Calculated properties

Crystal  Space group  Method  Bulk elastic modulus [GPa]
Ca₄Se₂BrCl₃  Cm, No. 8  DFT (PBEsol)  13
NiRuSc₂  Fm3̄m, No. 225  r2SCAN meta-GGA  137